DFT results

IrAl2 in Immm by DFT-PBEsol → volume 14 Å³/atom
HfTi2Te6 in P-31m, trigonal, biaxially strained by -3% in the (0001) plane by HSE06+D3(BJ) → volume 25 Å³/atom
Hf2O in P-3m1 by DFT-r2SCAN → volume 15 Å³/atom
MgZnSi2P4 in I-4, tetragonal by DFT-PBEsol → volume 20 Å³/atom